Simulation summary

crystal, symmetry, system, functional, theoretical band gap [eV]
rhombohedral Cd₂Hg₂ZnS₅, "R3m, No. 160", +1.5% biaxial strain in the (0001) plane, r2SCAN+D4, 0.60
tetragonal Cd₂STe, "I4̄2d, No. 122", -, optPBE-vdW, 0.56